DFT results

PtSn4 [Ccce, orthorhombic], (110)-oriented surface, 8.4 Å thick layer; GGA-PBEsol; surface energy per unit area 0.7 J m⁻²
LuAlO3 [R3m], Sn substituting for Lu, 1 in 7; GGA-PBE; lattice constant a 3.383 angstrom; c 17.70 angstrom; average distance from the impurity site to the 6 nearest atoms 2.258 angstrom; change in average atomic volume 0.137 %
SnC [P63mc, hexagonal], vanadium replacing Sn (site 2 of 2), 25% V-doped, under +0.8% (0001) epitaxial strain; r²SCAN; net μ_spin per cell 1 μB; maximum site-projected spin moment 0.929 μB
AgInTe2 [R3m, rhombohedral]; PET-OMat-S (machine-learned potential); arithmetic mean of the Voigt and Reuss shear moduli 9.63 GPa; VRH-averaged elastic modulus E 26.35 GPa; single-crystal elastic constant C11 52.58 GPa; single-crystal elastic constant C12 32.69 GPa; single-crystal elastic constant C13 20.51 GPa; single-crystal elastic constant C33 50.08 GPa
CdZnTe2 [I-42d, tetragonal], (110)-oriented surface, 4.5 Å thick layer; HSE06@PBE; calculated E_g 2.9 eV
TbYGa4 [P6/mmm, hexagonal]; GGA-PBEsol (remark: doubtful); near-Fermi-level density of states (DOS, window half-width ≈ 0.4 eV) 1.282 states/eV per atom; spin polarization P close to the Fermi level -64.75 %
MgBe3O4 [Cm, monoclinic]; GGA-PBE; smallest interatomic separation 1.610 angstrom
Pt2CuIn [P4/mmm, tetragonal]; GGA-PBE; near-Fermi-level density of states (DOS, window half-width ≈ 0.4 eV) 0.281 states/eV per atom